Computed values

Q: What does transition-state theory on r2SCAN+rVV10 give for bis(hexafluoroacetylacetonato)copper adsorbed on a full inhibitor layer of (dimethylamino)trimethylsilane (bound by SiMe3(NMe2) + H* → SiC3H9* + C2H7N; 2.8 per nm²), less one molecule per cell, on amorphous SiO2 with 4.1 OH per 100 Å² of surface (1.45 nm² cell) (remark: not checked against measurements; one patch of a glass that a learned potential made; the slab has a lower form; with estimated vibrations)?
A: The activation energy for molecular desorption from the Arrhenius equation at 250 °C is 0.89 eV, the log10 of the attempt frequency for molecular desorption in s⁻¹ at 250 °C is 18.5, the log10 of the molecular desorption rate constant in s⁻¹ at 150 °C is 7.8, the log10 of the molecular desorption rate constant in s⁻¹ at 250 °C is 9.9 and the log10 of the molecular desorption rate constant in s⁻¹ at 350 °C is 11.3.

Task: estimate the transition-state theory on r2SCAN+rVV10 result for MoO2Cl2 adsorbed on a full inhibitor layer of (dimethylamino)trimethylsilane (bound by SiMe3(NMe2) → SiC5H14N* + ½ H2; 2.2 per nm²), less one molecule per cell, on bare ruthenium(10-10) (0.92 nm² cell) (remark: not checked against measurements; r2SCAN+rVV10's magnetism here may be an artefact; with estimated vibrations).
Answer: activation energy for molecular desorption from the Arrhenius equation at 400 °C 3.95 eV, log10 of the attempt frequency for molecular desorption in s⁻¹ at 400 °C 17.4, log10 of the molecular desorption rate constant in s⁻¹ at 250 °C -20.7, log10 of the molecular desorption rate constant in s⁻¹ at 400 °C -12.2 and log10 of the molecular desorption rate constant in s⁻¹ at 550 °C -6.8